First-principles data

With PET-OMAD-S (machine-learned potential), we obtain for MgCdZn8O10 in Cmmm an energy of mixing from MgZn4O5 and CdZn4O5 in the I4/mmm structure of 8.926 meV/atom.